| Crystal | Case | Theory | Remark | Result |
|---|---|---|---|---|
| hydrogen interstitial (H_i) in a-In-Ga-Zn-O with In:Ga:Zn = 2:2:1 | sample #5, 168 atoms | DD-PBE0 + transition-state theory with r2SCAN prefactors | a learned potential made the glass; the activation energy is too high, to judge by measurements | effective activation energy of defect diffusion, charge state +1, 100 to 400 °C 1.33 eV; log10 of the diffusion prefactor in cm²/s (charge +1, 100 to 400 °C) -0.7 |
| O vacancy in amorphous In–Ga–Zn–O with a cation ratio In:Ga:Zn of 3:1:1 | sample #6, 168 atoms | HISS + transition-state theory with r2SCAN prefactors | a learned potential made the glass; not checked against measurements | effective activation energy of defect diffusion, charge state +2, 100 to 400 °C 1.93 eV; log10 of the diffusion prefactor in cm²/s (charge +2, 100 to 400 °C) -0.1 |
| hydrogen interstitial (H_i) in a-In-Ga-Zn-O with In:Ga:Zn = 5:1:6 | sample #5, 162 atoms | HSE06 + transition-state theory with r2SCAN prefactors | a learned potential made the glass; the activation energy is too high, to judge by measurements | effective activation energy of defect diffusion, charge state +1, 100 to 400 °C 1.05 eV; log10 of the diffusion prefactor in cm²/s (charge +1, 100 to 400 °C) -1.5 |
| hydrogen interstitial (H_i) in a-In-Ga-Zn-O with In:Ga:Zn = 2:3:1 | sample #4, 174 atoms | r2SCAN + transition-state theory | a learned potential made the glass; the activation energy is too high, to judge by measurements | effective activation energy of defect diffusion, charge state +1, 100 to 400 °C 1.28 eV; log10 of the diffusion prefactor in cm²/s (charge +1, 100 to 400 °C) -2.1 |
| an O vacancy in amorphous InGaZnO4 of low density (4.75 g/cm³) | 168-atom sample no. 7 | HSE06 (relaxed in HSE06) + transition-state theory with r2SCAN prefactors | a learned potential made the glass; not checked against measurements | effective activation energy of defect diffusion, charge state +2, 100 to 400 °C 1.63 eV; log10 of the diffusion prefactor in cm²/s (charge +2, 100 to 400 °C) -3.1 |
| hydrogen interstitial (H_i) in a-In-Ga-Sn-O with In:Ga:Sn = 4:1:1 | sample #1, 155 atoms | HISS + transition-state theory with r2SCAN prefactors | a learned potential made the glass; the activation energy is too high, to judge by measurements | effective activation energy of defect diffusion, charge state +1, 100 to 400 °C 1.44 eV; log10 of the diffusion prefactor in cm²/s (charge +1, 100 to 400 °C) -1.2 |
| O vacancy in amorphous In–Ga–Zn–O with a cation ratio In:Ga:Zn of 10:1:1 | sample #4, 177 atoms | HSE06 (relaxed in HSE06) + transition-state theory with r2SCAN prefactors | a learned potential made the glass; not checked against measurements; the highest saddle's energy is only estimated; a lower path may be missing | effective activation energy of defect diffusion, charge state +2, 100 to 400 °C 1.24 eV; log10 of the diffusion prefactor in cm²/s (charge +2, 100 to 400 °C) -1.9 |
| an O vacancy in amorphous In-Zn oxide (In:Zn = 1:2) | 156-atom sample no. 5 | HISS + transition-state theory with r2SCAN prefactors | a learned potential made the glass; not checked against measurements | effective activation energy of defect diffusion, charge state +2, 100 to 400 °C 1.32 eV; log10 of the diffusion prefactor in cm²/s (charge +2, 100 to 400 °C) -0.9 |
| O vacancy in amorphous In–Ga–Zn–O with a cation ratio In:Ga:Zn of 3:1:2 | sample #5, 168 atoms | HSE06 + transition-state theory with r2SCAN prefactors | a learned potential made the glass; not checked against measurements; the highest saddle's energy is only estimated | effective activation energy of defect diffusion, charge state +2, 100 to 400 °C 1.01 eV; log10 of the diffusion prefactor in cm²/s (charge +2, 100 to 400 °C) -1.6 |
| O vacancy in amorphous In–Ga–Zn–O with a cation ratio In:Ga:Zn of 4:2:3 | sample #5, 168 atoms | HSE06 (relaxed in HSE06) + transition-state theory with r2SCAN prefactors | a learned potential made the glass; not checked against measurements | effective activation energy of defect diffusion, charge state +2, 100 to 400 °C 1.56 eV; log10 of the diffusion prefactor in cm²/s (charge +2, 100 to 400 °C) -0.9 |
| an O vacancy in amorphous Ga-Zn oxide (Ga:Zn = 1:1) | 162-atom sample no. 2 | HSE06 (relaxed in HSE06) + transition-state theory with r2SCAN prefactors | a learned potential made the glass; not checked against measurements; corrected for the glass's own relaxation | effective activation energy of defect diffusion, charge state +2, 100 to 400 °C 1.75 eV; log10 of the diffusion prefactor in cm²/s (charge +2, 100 to 400 °C) -2.1 |
| O vacancy in amorphous In–Ga–Zn–O with a cation ratio In:Ga:Zn of 2:1:3 | sample #3, 162 atoms | DD-PBE0 + transition-state theory with r2SCAN prefactors | a learned potential made the glass; not checked against measurements; a lower path may be missing | effective activation energy of defect diffusion, charge state +2, 100 to 400 °C 1.41 eV; log10 of the diffusion prefactor in cm²/s (charge +2, 100 to 400 °C) -0.9 |
| interstitial H in amorphous Ga-Zn oxide (Ga:Zn = 5:1) | 174-atom sample no. 2 | HSE06 + transition-state theory with r2SCAN prefactors | a learned potential made the glass; the activation energy is too high, to judge by measurements | effective activation energy of defect diffusion, charge state +1, 100 to 400 °C 0.86 eV; log10 of the diffusion prefactor in cm²/s (charge +1, 100 to 400 °C) -2.6 |
| O vacancy in amorphous In–Ga–Zn–O with a cation ratio In:Ga:Zn of 1:1:4 | sample #4, 156 atoms | r2SCAN + transition-state theory | a learned potential made the glass; not checked against measurements | effective activation energy of defect diffusion, charge state +2, 100 to 400 °C 1.48 eV; log10 of the diffusion prefactor in cm²/s (charge +2, 100 to 400 °C) -0.4 |
| hydrogen interstitial (H_i) in a-In-Ga-Zn-O with In:Ga:Zn = 1:1:2 | sample #4, 162 atoms | HISS + transition-state theory with r2SCAN prefactors | a learned potential made the glass; the activation energy is too high, to judge by measurements | effective activation energy of defect diffusion, charge state +1, 100 to 400 °C 1.56 eV; log10 of the diffusion prefactor in cm²/s (charge +1, 100 to 400 °C) -1.4 |
| hydrogen interstitial (H_i) in a-In-Ga-Zn-O with In:Ga:Zn = 1:4:1 | sample #6, 174 atoms | HSE06 + transition-state theory with r2SCAN prefactors | a learned potential made the glass; the activation energy is too high, to judge by measurements | effective activation energy of defect diffusion, charge state +1, 100 to 400 °C 1.49 eV; log10 of the diffusion prefactor in cm²/s (charge +1, 100 to 400 °C) -0.8 |
| V_O in amorphous In-Ga-O (In:Ga = 2:1 at. ratio) | sample #4, 180 atoms | HISS + transition-state theory with r2SCAN prefactors | a learned potential made the glass; not checked against measurements; the highest saddle's energy is only estimated | effective activation energy of defect diffusion, charge state +2, 100 to 400 °C 1.76 eV; log10 of the diffusion prefactor in cm²/s (charge +2, 100 to 400 °C) -0.7 |
| hydrogen interstitial (H_i) in a-In-Ga-Zn-O with In:Ga:Zn = 1:3:6 | sample #2, 154 atoms | HSE06 (relaxed in HSE06) + transition-state theory with r2SCAN prefactors | a learned potential made the glass; the activation energy is too high, to judge by measurements | effective activation energy of defect diffusion, charge state +1, 100 to 400 °C 1.29 eV; log10 of the diffusion prefactor in cm²/s (charge +1, 100 to 400 °C) -0.6 |
| hydrogen interstitial (H_i) in a-In-Ga-Zn-O with In:Ga:Zn = 2:1:1 | sample #6, 171 atoms | HISS + transition-state theory with r2SCAN prefactors | a learned potential made the glass; the activation energy is too high, to judge by measurements | effective activation energy of defect diffusion, charge state +1, 100 to 400 °C 1.32 eV; log10 of the diffusion prefactor in cm²/s (charge +1, 100 to 400 °C) -0.7 |
| O vacancy in amorphous In–Ga–Zn–O with a cation ratio In:Ga:Zn of 5:1:3 | sample #2, 168 atoms | HSE06 + transition-state theory with r2SCAN prefactors | a learned potential made the glass; not checked against measurements; the highest saddle's energy is only estimated; corrected for the glass's own relaxation | effective activation energy of defect diffusion, charge state +2, 100 to 400 °C 1.15 eV; log10 of the diffusion prefactor in cm²/s (charge +2, 100 to 400 °C) -2.5 |
| interstitial H in amorphous In-Ga-Zn oxide (In:Ga:Zn = 3:2:1) | 174-atom sample no. 4 | HISS + transition-state theory with r2SCAN prefactors | a learned potential made the glass; the activation energy is too high, to judge by measurements | effective activation energy of defect diffusion, charge state +1, 100 to 400 °C 1.47 eV; log10 of the diffusion prefactor in cm²/s (charge +1, 100 to 400 °C) -0.7 |
| H interstitial in amorphous In-Zn-O (In:Zn = 5:1) | sample #1, 174 atoms | HISS + transition-state theory with r2SCAN prefactors | a learned potential made the glass; the activation energy is too high, to judge by measurements | effective activation energy of defect diffusion, charge state +1, 100 to 400 °C 1.23 eV; log10 of the diffusion prefactor in cm²/s (charge +1, 100 to 400 °C) -1.5 |
| O-site vacancy in the amorphous phase of Ga2O3 | mean across samples | r2SCAN + transition-state theory | a learned potential made the glass; not checked against measurements | effective activation energy of defect diffusion, charge state +2, 100 to 400 °C 1.68 eV |
| V_O in amorphous Ga-Zn-O (Ga:Zn = 1:2 at. ratio) | sample #1, 156 atoms | HISS + transition-state theory with r2SCAN prefactors | a learned potential made the glass; not checked against measurements | effective activation energy of defect diffusion, charge state +2, 100 to 400 °C 1.65 eV; log10 of the diffusion prefactor in cm²/s (charge +2, 100 to 400 °C) -0.7 |